| Formula | Case | Theory | Remark | Quadrupole coupling C_Q of ¹⁷O [MHz] |
|---|---|---|---|---|
| low-density amorphous InGaZnO4 (5.24 g/cm³) | O atom (bonded to 3 Ga at 1.86 to 1.88 Å), pristine structure from quench run 7 | LAK on r²SCAN geometries | such values missed their lab check; a learned potential made the glass | 6.02 |